Computed values

At the r²SCAN+rVV10 level, La2IrS (R-3m) shows an unscreened Drude plasma frequency ħω_p of 3.58 eV, a lowest principal unscreened plasma frequency of 3.50 eV, a lowest plasmon energy of 11.16 eV, a percentage of solar radiation absorbed by an opaque slab of 62 %, a visible transmittance T_vis at a film thickness of 10 nm of 38 % and a spectral width of the hyperbolic regime of 0.00 eV.